Calculated properties

With PBEsol, we obtain for interstitial Co in 3C-SiC (space group F-43m) (charge -1) a Co self-force constant (same in all directions) of 16.6 eV/Å². With r2SCAN+rVV10, we obtain for a shorted capacitor of tetragonal (P4mm) PbZr0.5Ti0.5O3 (001) between Rh-ended RhAl(001) electrodes (17 cation planes thick, ending in PbO, ordered alloy, CsCl-type RhAl strained to fit the film, abrupt single-domain model, planes counted from the interface that the polarization points away from) (remark: not checked against measurements; the electrode is strained by up to 5.2%) a layer-projected DOS at the Fermi energy, cation layer 1 of 0.096 per eV per cation, a layer-projected DOS at the Fermi energy, cation layer 2 of 0.020 per eV per cation, a layer-projected DOS at the Fermi energy, cation layer 3 of 0.0047 per eV per cation, a layer-projected DOS at the Fermi energy, cation layer 4 of 0.00079 per eV per cation, a layer-projected DOS at the Fermi energy, cation layer 5 of 0.00024 per eV per cation and a layer-projected DOS at the Fermi energy, cation layer 6 of 2.9e-05 per eV per cation. Calculations on the reaction O-BCl2* + H2O2 → O-BCl(OOH)* + HCl (co-reactant's ligand exchange; following O-H* + BCl3 → O-BCl2* + HCl; the grafted B is bonded to one O of the surface) on (101)-oriented alpha-cristobalite SiO2 with a silanol number of 4.9 OH/nm2 (all single silanols) (in-plane supercell area of 1.63 nm²) with transition-state theory on HSE06-D3(BJ)//r2SCAN+rVV10 with a CCSD(T) cluster correction (remark: r2SCAN+rVV10 missed its lab check on barriers) yield a log10 k for the surface reaction of the adsorbed reactant (k in s⁻¹, 300 °C) of 8.7 and a log10 k for the surface reaction of the adsorbed reactant (k in s⁻¹, 400 °C) of 9.3. With HISS + transition-state theory with r2SCAN prefactors, we obtain for H interstitial in low-density amorphous InGaZnO4 (5.24 g/cm³) (simulation cell of 168 atoms, sample ID 5) (remark: a learned potential made the glass; the activation energy is too high, to judge by measurements) a log10 D_eff [cm²/s] (T = 100 °C, E_F = CBM, trapping at q = -1) of -17.3, a log10 D_eff [cm²/s] (T = 200 °C, E_F = CBM, trapping at q = -1) of -13.9, a log10 D_eff [cm²/s] (T = 300 °C, E_F = CBM, trapping at q = -1) of -11.7 and a log10 D_eff [cm²/s] (T = 400 °C, E_F = CBM, trapping at q = -1) of -10.1.